Simulation summary

Task: estimate the r2SCAN result for Br substituting for Se (site 2 of 4) in Cd3Zn5Se4Te4 (space group R3m) (25% Br).
Answer: unit-cell parameter a 4.359 angstrom, lattice constant c 84.52 angstrom, mean dopant-site bond length (CN = 4) 2.704 angstrom and per-atom volume change ΔV/V0 3.770 %

Task: estimate the LDA result for neutral interstitial boron (B_i) in trigonal Ba3Cu4P4 (space group P-3m1, trigonal) (33-atom cell, chemical potentials of the pure elements) (remark: doubtful: it includes the strain energy of another functional's geometry).
Answer: formation energy E_f -0.1 eV